ordered WTe₁.₇₅S₀.₂₅ (No. 6)
functional: HSE06+D3(BJ)
calculated band gap: 0.00 eV